DFT results

With transition-state theory on rev-vdW-DF2//r2SCAN+rVV10, we obtain for the reaction PHC(CH3)3* → PH* + H* + CH2C(CH3)2(g) (β-hydride elimination; the group's β H atom goes to a surface Ge atom that is two bonds from its site) at the two atoms of one dimer (Ge-PHC(CH3)3 and Ge-H) on otherwise clean 1 ML Ge/Si(001)-(2×1) (2.36 nm² cell) (remark: not checked against measurements) a common logarithm of the reaction rate constant over the barrier (s⁻¹) at T = 400 °C of -2.1, a common logarithm of the reaction rate constant over the barrier (s⁻¹) at T = 600 °C of 1.4, a common logarithm of the reaction rate constant over the barrier (s⁻¹) at T = 800 °C of 3.6 and a common logarithm of the reaction rate constant over the barrier (s⁻¹) at T = 1000 °C of 5.2. With transition-state theory on HSE06-D3(BJ)//r2SCAN+rVV10, we obtain for the reaction O-SiH2Me* + H2O → O-SiHMe(OH)* + H2 (co-reactant's ligand exchange; following O-H* + SiH3Me → O-SiH2Me* + H2; the grafted Si is bonded to one O of the surface) on hydroxylated α-cristobalite SiO<sub>2</sub>(101) (single silanols, 4.9 OH/nm²) (1.63 nm² cell) (remark: r2SCAN+rVV10 missed its lab check on barriers) a log10 k for the surface reaction of the adsorbed reactant (k in s⁻¹, 300 °C) of -0.7 and a log10 k for the surface reaction of the adsorbed reactant (k in s⁻¹, 400 °C) of 0.8. With transition-state theory on r2SCAN+rVV10, we obtain for the reaction N-H* + InCl3 → N-InCl2* + HCl (first ligand exchange) on β-Si3N4(0001) with 6.0 NH2 and 6.0 NH per nm² (1.50 nm² cell) (remark: this method missed its lab check on barriers; the products lie above the transition state) a log10 k for the surface reaction of the adsorbed reactant (k in s⁻¹, 100 °C) of 2.5, a log10 k for the surface reaction of the adsorbed reactant (k in s⁻¹, 200 °C) of 4.5, a log10 k for the surface reaction of the adsorbed reactant (k in s⁻¹, 300 °C) of 5.8 and a log10 k for the surface reaction of the adsorbed reactant (k in s⁻¹, 400 °C) of 6.7. Calculations on the etch step (*Si)2(*SiH)Si(NH2) + HF(g) + H2O(g) → (*Si)(*SiH)SiF(NH2) + *SiH + H2O(g) (HF breaking the Si-Si back bond, with H2O as the proton's relay) on (100) face of silicon in the 2×1 reconstruction, with each dimer passivated by one NH<sub>2</sub> and one H and NH<sub>2</sub> confined to one side of the row (1.18 nm² cell) with transition-state theory on HSE06-D3(BJ)//r2SCAN+rVV10 (remark: r2SCAN+rVV10 missed its lab check on barriers) yield a log₁₀ of the surface reaction rate constant k (s⁻¹) from the adsorbed state at 25 °C of -23.6, a log₁₀ of the surface reaction rate constant k (s⁻¹) from the adsorbed state at 250 °C of -7.9 and a log₁₀ of the surface reaction rate constant k (s⁻¹) from the adsorbed state at 600 °C of 0.6. Calculations on the reaction ZnEt* → Zn* + Et* (further dissociation; following ZnEt2 → ZnEt* + Et*; the grafted Zn is bonded to one Ge of the surface) on bare Ge(100) surface with buckled (asymmetric) dimers ordered p(2×2) (1.28 nm² cell) with transition-state theory on HSE06-D3(BJ)//r2SCAN+rVV10 (remark: not checked against measurements) yield a common logarithm of the reaction rate constant over the barrier (s⁻¹) at T = 100 °C of 5.6, a common logarithm of the reaction rate constant over the barrier (s⁻¹) at T = 200 °C of 7.0, a common logarithm of the reaction rate constant over the barrier (s⁻¹) at T = 300 °C of 7.9 and a common logarithm of the reaction rate constant over the barrier (s⁻¹) at T = 400 °C of 8.5. Calculations on the reaction O-H* + Zr(NMe2)4 → O-Zr(NMe2)3* + HNMe2 (first ligand exchange) on chlorine-treated α-Al<sub>2</sub>O<sub>3</sub>(0001) carrying 5.1 terminal Cl/nm² and 5.1 bridging OH/nm² (1.37 nm² cell) with transition-state theory on rev-vdW-DF2//r2SCAN+rVV10 (remark: r2SCAN+rVV10 missed its lab check on barriers; a higher saddle may lie on the way; a lower path may exist) yield a log10(k/s⁻¹) from an intermediate at 100 °C of -33.9, a log10(k/s⁻¹) from an intermediate at 200 °C of -24.0, a log10(k/s⁻¹) from an intermediate at 300 °C of -17.5 and a log10(k/s⁻¹) from an intermediate at 400 °C of -13.0.